{"compound": "Ga2Se3 monolayer (α-In2Se3 prototype)", "system": "at +4% biaxial strain, uniform polarization reversal at fixed lattice, starting with the fourfold metal below and sixfold above, s is the path length over all atoms", "method": "r2SCAN+rVV10", "remark": "not checked against measurements", "energy relative to the start at s = 2.17 Å [meV per 5-atom cell]": -40.7, "energy relative to the start at s = 2.46 Å [meV per 5-atom cell]": -43.5}